Task: estimate the HSE06 result for Na on Al's site in α-Al2O3 in R-3c (charge -1, spin 1/2, about C1 symmetry, nucleus: Al with 6 O at 1.81 to 2.04 Å, 1.88 Å from the atom with the most spin).
Answer: quadrupole coupling eQVzz/h of ²⁷Al -4.81 MHz, field-gradient asymmetry η 0.83, net spin on the atom (in its Voronoi cell) -0.007 electrons, net s spin on the atom (in its PAW sphere) -0.003 electrons, net p spin on the atom (in its PAW sphere) -0.004 electrons and net d spin on the atom (in its PAW sphere) -0.001 electrons

Task: estimate the PBEsol at r²SCAN's lattice result for Hᵢ–Cd_In in zinc blende indium(III) phosphide (charge 0, C3v symmetry, local vibrational mode: the highest of 3 found about its light atoms, mainly a stretch of P-H).
Answer: harmonic wavenumber (64-site cell, one k-point) 2291 cm-1

Task: estimate the r²SCAN molecular dynamics result for the recoil ejection of Ir from the surface of Ir(111) without adsorbates (Ir recoil of 12.25 eV, one trajectory, polar 25° from the outward normal, azimuth random among open directions, the Ir being the highest atom with 9 bonds to surface Ir atoms, 0.76 nm² cell, 0 K).
Answer: rise of the Ir (at 162.77 fs) 3.54 Å, rise of the Ir (at 217.99 fs) 4.02 Å and rise of the Ir (at 305.66 fs) 4.52 Å

Q: What does rev-vdW-DF2//r²SCAN+rVV10 give for the reaction O-WCl4* + ZnEt2 → O-WEtCl3* + ZnEtCl (ligand swap with a co-reactant; following O-H* + WCl5 → O-WCl4* + HCl; the grafted W is bonded to one O and one OH of the surface) on hydroxylated α-cristobalite SiO₂(101) with 4.9 single silanols per nm² (1.63 nm² supercell) (remark: not checked against measurements)?
A: The activation barrier (from the adsorbed state) is 0.24 eV, the transition-state energy (relative to the separated reactants) is -0.40 eV, the reverse barrier (from the adsorbed products) is 0.84 eV and the overall barrier (largest rise from any state to a later one, desorption included) is 0.69 eV.

Q: What does HSE06 on r²SCAN geometries give for an O atom (bonded to 2 In and 1 Zn; to 2 In and 2 Zn without the defect; 2.44 Å from the defect) at an O vacancy (charge +2; the missing O was bonded to 2 In and 2 Zn; nearest metals Zn at 1.9 Å, In at 1.9 Å, Zn at 2.0 Å, In at 2.5 Å and Zn at 3.0 Å) in amorphous indium zinc oxide with an atomic In:Zn ratio of 1:2 (remark: such values missed their lab check; a learned potential made the glass)?
A: The quadrupole coupling C_Q of ¹⁷O is 4.27 MHz.

Q: What does PBEsol on HSE06 geometries give for V_N–C_B in cubic boron nitride in No. 216 (charge +1, spin 1/2, about C3v symmetry, nucleus: N with 4 B at 1.52 to 1.57 Å, 4.09 Å from the atom with the most spin, mean of 3 alike)?
A: The isotropic ¹⁴N hyperfine coupling a is 3.03 MHz, the axial ¹⁴N hyperfine coupling b (A∥ = a + 2b) is 0.96 MHz, the quadrupole coupling eQVzz/h of ¹⁴N is 0.27 MHz and the net spin on the atom (in its Voronoi cell) is 0.016 electrons.

Q: What does r2SCAN give for hexagonal zinc(II) oxide in No. 186 (B4 structure, uniaxial strain ε_zz with z ⊥ (112̄0), ε_xx = ε_yy = 0)?
A: The true tensile stress (at 1.2% tensile strain) is 2.51 GPa, the true tensile stress (at 3% tensile strain) is 6.08 GPa, the true tensile stress (at 6% tensile strain) is 11.7 GPa, the true tensile stress (at 9% tensile strain) is 16.6 GPa, the true tensile stress (at 12% tensile strain) is 20.9 GPa and the true tensile stress (at 15% tensile strain) is 24.1 GPa.

Task: estimate the transition-state theory on r²SCAN+rVV10 result for the reaction AsH2* → AsH* + H* (decomposition of an adsorbed fragment; the group's H moves to a surface As atom that is three or more bonds from its site) at two bonded surface atoms (Al-AsH2 and As-H) on otherwise clean AlAs(110) (1.36 nm² cell) (remark: this method missed its lab check on barriers; a lower path may exist).
Answer: log10 of the rate constant of crossing the barrier in s⁻¹ (400 °C) 1.9, log10 of the rate constant of crossing the barrier in s⁻¹ (550 °C) 3.8 and log10 of the rate constant of crossing the barrier in s⁻¹ (700 °C) 5.1

Task: estimate the harmonic transition-state theory on optB88-vdW//rev-vdW-DF2 result for the reaction RuO(EtCp)* → RuO* + (EtCp)* on Ru(10-15) (remark: the same calculation in rev-vdW-DF2 missed its lab check on barriers; an adsorbate's ring lies on the surface, and has nearly left its metal; the barrier may be too low, as DFT didn't follow the whole path).
Answer: log10 of the forward rate constant in s⁻¹ (200 °C) 10.9, log10 of the forward rate constant in s⁻¹ (300 °C) 11.3 and log10 of the forward rate constant in s⁻¹ (400 °C) 11.6

Task: estimate the PBEsol result for the band of the torsion of CH3 bonded to Si (one mode per cell) at the reacting site after the step SiMe3(NMe2) → SiMe3* + NMe2* on uncovered GaN(101̄0) (1.0 nm² surface cell) (remark: the product may have lower forms).
Answer: harmonic wavenumber 325 cm-1

Q: What does r2SCAN give for diffusion of the pair of substitutional Cl and a vacancy on Si sites in bulk NiSi2 (remark: this method missed its lab check)?
A: The migration barrier is 1.80 eV.

Q: What does r2SCAN give for Sn on Hf's site next to Ta on Hf's site in monoclinic HfO2 in P21/c (net spin 0 μB at charge +1 and 1 μB at charge 0, in a metastable form at charge 0) (remark: one charge is never the lowest (negative U); from an extrapolated curve; such barriers missed their lab check, and real ones can be far lower)?
A: The classical capture barrier from the configuration-coordinate curves (electron capture at charge +1) is 0.01 eV.

Q: What does r²SCAN ΔSCF on r²SCAN+rVV10 geometries give for a P atom (in C4H10O3P; bonded to 3 O and C) of reacted BuPO3H2 (split into C4H10O3P (on Mo) and H (on O)) on p(2×1)-O/Mo(110) (0.5 ML, threefold hollow) (adsorbed at a surface density of 0.55 × 10¹⁴ per cm²) (remark: its lab check passed, but had no case like this; other products may be lower)?
A: The core-level P 2p3/2 binding energy (from the Fermi level, calibrated to one measured line) is 133.57 eV.

Task: estimate the HSE06 result for Hᵢ–La_Zr in ordered Hf₀.₅Zr₀.₅O₂ in No. 7 (polar orthorhombic phase, Hf and Zr in alternate (001) planes, charge +1, spin 1/2, about C1 symmetry, nucleus: Hf with 7 O at 2.01 to 2.28 Å, 4.01 Å from the atom with the most spin) (remark: a lower, rearranged state exists; the isotropic part lacks core polarization).
Answer: isotropic ¹⁷⁷Hf hyperfine coupling a 16.5 MHz and axial ¹⁷⁷Hf hyperfine coupling b (A∥ = a + 2b) 5.00 MHz

Q: What does r²SCAN ΔSCF on HSE06 geometries give for an O atom (bonded to 1 H at 1.01 Å, 1 Si at 1.71 Å and 1 Zr at 2.25 Å; bonded to the added H; 0.4 Å into the amorphous SiO2 from the interface) at an O vacancy with added 2 H (charge +4; 0.4 Å into the amorphous SiO2 from the interface) in a stack of o-Hf₀.₅Zr₀.₅O₂(100)/a-SiO₂ heterostructure (remark: atoms' shifts narrowly missed their lab check; one small model of the interface; the alloy is an ordered stand-in; the passivant doesn't stay bonded at the defect)?
A: The core-level O 1s binding-energy shift (relative to the same atom without the defect) is 3.16 eV.

Q: What does r2SCAN give for an O atom (bonded to 2 In and 2 Zn; 2.78 Å from the defect) at interstitial H (charge -1; as H on metal; nearest metals Zn at 1.6 Å, In at 1.9 Å, Zn at 2.2 Å, In at 3.2 Å and In at 3.2 Å) in amorphous indium zinc oxide with an atomic In:Zn ratio of 1:1 (remark: such values missed their lab check; a learned potential made the glass; usually not the lowest form at this charge; the sign means little, as η is near 1)?
A: The quadrupole coupling C_Q of ¹⁷O is 1.35 MHz and the field-gradient asymmetry η is 0.95.

Q: What does rev-vdW-DF2//r²SCAN+rVV10 give for the reaction Si-H* + VOCl3 → Si-VOCl2* + HCl (ligand exchange on a hydrogen-ended surface) on Si(100)-(2×1), with one H on each dimer atom (1.18 nm² cell) (remark: not checked against measurements)?
A: The adsorption energy before reaction (negative if bound) is -0.36 eV, the reaction energy (from the separated reactants to the separated products) is 0.61 eV and the reaction energy (from the separated reactants to the adsorbed products, before desorption) is 0.85 eV.

Q: What does HSE06 give for a Si atom (bonded to 2 O at 1.64 to 1.66 Å, 1 C at 1.97 Å and 1 Si at 2.48 Å; 1.4 Å from the defect's centre; 1.6 Å into the amorphous SiO2 from the interface) at an O vacancy (charge 0; 2.6 Å into the amorphous SiO2 from the interface) in a stack of SiO2 on 4H-SiC(1-100) (remark: one small model of the interface)?
A: The intrinsic-atomic-orbital (IAO) charge of Si (ground state) is 1.17 e.

Task: estimate the TASK result for interstitial Si near the interface of Si4O5N2 on Si(001) (0.3 Å deep in a-Si₄O₅N₂ from interface 1, 1 N + 3 Si bonded in charge state +2, 1 O + 2 Si bonded in charge state -2) (remark: one site in one model; shallow levels aren't counted).
Answer: stable charge across the gap of Si 0.00 e

Task: estimate the r2SCAN result for Ag substituting for Ir at the Σ5 (310)[001] symmetric tilt grain boundary in CsCl-type IrAl (one solute atom per 0.85 nm²) (remark: not checked against measurements).
Answer: Rice-Wang change in the work of separation per solute atom (negative if embrittling) (solute left where the cleavage finds it) -0.90 eV, change in the work of separation per area (solute left where the cleavage finds it) -0.17 J/m² and free-surface segregation energy from a substitutional site in bulk IrAl (negative if bound) (solute left where the cleavage finds it) -1.77 eV

Q: What does ωB97M-V/SMD//B3LYP-D4 give for the aqueous cleavage of the Si-N bond of SiF3-N(CH3)SiH3 (a cluster model of SiCN) by HF (3 further explicit waters, etchant at 1 mol/L, associative path) (remark: this method missed its lab check)?
A: The electronic energy of the third intermediate relative to the separated reactants (adduct) is -133.5 kJ/mol, the electronic energy of the fourth transition state relative to the separated reactants (Si-N breaks and H transfer) is -72.2 kJ/mol and the electronic energy of the product complex relative to the separated reactants is -143.5 kJ/mol.

Q: What does HSE06 on r²SCAN geometries give for an O atom (bonded to 2 Ga and 2 Zn; 3.50 Å from the defect) at interstitial H (charge -1; as a hydroxyl; nearest metals Zn at 2.3 Å, Zn at 2.5 Å, Zn at 2.6 Å, Zn at 2.6 Å and Ga at 2.8 Å) in amorphous gallium zinc oxide with an atomic Ga:Zn ratio of 1:1 (remark: such values missed their lab check; a learned potential made the glass; metals trap two of the electrons)?
A: The quadrupole coupling C_Q of ¹⁷O is 3.54 MHz.

Q: What does r²SCAN ΔSCF on r²SCAN+rVV10 geometries give for a Ga atom (in CH2Ga; bonded to C, and to 3 O of the surface) of the adsorbed product of the step O-GaMe2* → O-Ga(CH2)* + CH4 (earlier: GaMe3 binds at O-H and loses Me as CH4) on hydroxylated β-Ga2O3(010), with 5.8 terminal OH and 5.8 bridging OH per nm² (coverage 0.73 per nm²) (remark: its lab check passed, but had no case like this; the product may have lower forms)?
A: The core-level Ga 2p3/2 binding-energy shift (relative to the substrate's own line) is 0.36 eV, the initial-state part of the Ga 2p3/2 shift (relative to the substrate's own line) is 0.43 eV and the final-state (screening) part of the Ga 2p3/2 shift (relative to the substrate's own line) is -0.07 eV.

Task: estimate the PBEsol result for the band of the O-H stretch of weakly hydrogen-bonded OH bonded to three In (one mode per cell) at the reacting site after the step O-H* + HfCl4 → O-HfCl3* + HCl on hydroxylated bixbyite In₂O₃(111) surface with 3.4 bridging OH/nm² (1.8 nm² surface cell) (remark: not checked against measurements; the product may have lower forms).
Answer: infrared intensity (per cell, field normal to the surface) 150 km/mol